Crystal  Case  Theory  Lattice constant a [Å]  Mean distance to the nearest neighbour [Å]  Height between the outermost atoms [Å]
Ag$_3$Zn  film, in (111) orientation,, about 9 Å thick  PBEsol  5.656  2.805  6.926